First-principles data

compound & space group & method & density of electronic states g(E) within roughly 0.4 eV on either side of the Fermi level [states/eV per atom] \\
\hline
tetragonal ScSbSe & P4/nmm, #129 & DFT-LDA & 0.416 \\
orthorhombic SnGe8C3 & Pmm2, #25 & v2-sregTM & 0.185 \\
tetragonal Pd2AgGa & P4/mmm, #123 & DFT-LDA & 0.302 \\
orthorhombic Ti3WN2 & Imma, #74 & GGA-PBEsol & 0.620 \\